First-principles data

Cd3Zn7Cl16 (space group Pm) / r2SCAN+rVV10 / net magnetic moment 0.00 μB/atom
Fe8Ga (space group C2/m) / r2SCAN / net magnetic moment 2.30 μB/atom
CaCuVO4F (space group C2/c) / r2SCAN / net magnetic moment 0.00 μB/atom
Ga7AlP8 (space group F-43m) / r2SCAN / net magnetic moment 0.00 μB/atom
AcCu3 (space group Pnma) / r2SCAN+rVV10 / net magnetic moment 0.00 μB/atom
CrW2Mo2O15 (space group P-1) / r2SCAN+rVV10 / net magnetic moment 0.00 μB/atom
Cs2K2PdTe2Cl2 (space group Pbam) / r2SCAN+rVV10 / net magnetic moment 0.00 μB/atom
Pb2O3 (space group R3c) / r2SCAN+rVV10 / net magnetic moment 0.00 μB/atom
Gd16MnSi7O40 (space group P1) / r2SCAN (remark: the magnetic order is undecided) / net magnetic moment 0.48 μB/atom
ZnInGaSnAs2P2 (space group P-42_1m) / r2SCAN+rVV10 / net magnetic moment 0.00 μB/atom
Ni6IrCu (space group P4/nmm) / r2SCAN / net magnetic moment 0.64 μB/atom
Li6Ba8Ca2NF23 (space group I4/mmm) / r2SCAN / net magnetic moment 0.00 μB/atom
gallium phosphate (GaPO4) (space group Pna2_1) / HSE06 / net magnetic moment 0.00 μB/atom
Ba3CaMgSi2N6 (space group P-1) / r2SCAN / net magnetic moment 0.00 μB/atom
Na2Sn3ON2 (space group Cm) / r2SCAN+rVV10 / net magnetic moment 0.00 μB/atom
RaSmCdPSe2 (space group Pnma) / r2SCAN+rVV10 (remark: 4f moments left out) / net magnetic moment 0.00 μB/atom
Ni5Pt10CuZn3Al (space group Pm) / r2SCAN / net magnetic moment 0.30 μB/atom
K3Sc7Zr3S15 (space group Cm) / PBEsol / net magnetic moment 0.00 μB/atom
CsZr6B3Te6 (space group P-31m) / r2SCAN+rVV10 / net magnetic moment 0.00 μB/atom
LiAgBeSiS4 (space group I-4) / PBE0 / net magnetic moment 0.00 μB/atom
Na2Zr6C5 (space group P-3m1) / r2SCAN+rVV10 (remark: the magnetic order is undecided) / net magnetic moment 0.12 μB/atom
Cs3La8Ge7Se9 (space group Cm) / r2SCAN / net magnetic moment 0.00 μB/atom
Pr2Pt6Ga (space group P6_3/mmc) / r2SCAN (remark: 4f moments left out) / net magnetic moment 0.00 μB/atom
Na2CaCu2GeSiSe6 (space group P1) / r2SCAN+rVV10 / net magnetic moment 0.00 μB/atom
Mg3WN4 (space group I-43m) / HSE06 / net magnetic moment 0.00 μB/atom
rocksalt hafnium nitride / r2SCAN / net magnetic moment 0.00 μB/atom
AsS3 (space group R-3c) / r2SCAN+rVV10 / net magnetic moment 0.00 μB/atom
Ni4IrPd3 (space group P4/mmm) / r2SCAN / net magnetic moment 0.69 μB/atom
AgCd2AlTe4 (space group I-42m) / r2SCAN+rVV10 / net magnetic moment 0.00 μB/atom
Ba2LaYPd4 (space group P2/c) / r2SCAN / net magnetic moment 0.00 μB/atom
Bi7As9O23 (space group P1) / r2SCAN+rVV10 / net magnetic moment 0.00 μB/atom
Ge3Te2O12 (space group P2_13) / HSE06 / net magnetic moment 0.00 μB/atom